Simulation summary

Calculations on MoSbBi [I4/mmm, no. 139] (under 2 GPa pressure) with rVV10 yield a lattice parameter along the a axis of 3.268 Å, a c-axis lattice parameter of 28.61 Å, a calculated density of 9.273 g cm⁻³, a nearest-neighbor distance averaged over all atoms of 2.912 Å, a shortest Bi–neighbor distance in the first coordination shell of 3.100 Å and a first-shell Bi bond distance (max.) of 3.268 Å. Calculations on BiAuS$_2$ [R$\bar{3}$m, no. 166] (biaxial ε$_∥$ = +0.75%, (0001) plane) with r2SCAN meta-GGA yield a lattice parameter along the a axis of 4.250 Å, a c-axis lattice parameter of 22.15 Å, a calculated density of 6.758 g cm⁻³, a nearest-neighbor distance averaged over all atoms of 2.412 Å, a shortest Bi–neighbor distance in the first coordination shell of 2.836 Å and a first-shell Bi bond distance (max.) of 2.836 Å.